First-principles data

Compound & Symmetry & System & Functional & Conduction band minimum below the vacuum level [eV] \\
\hline
ordered Zr0.5Ti0.5O2(100) surface & Pmma & film thickness 3.9 Å & PBEsol & 4.2 \\
Pt1 S1 & - & slab cut parallel to the (101) plane, about 9 Å thick, with oxygen in place of the outermost sulfur & PBEsol & 5.0 \\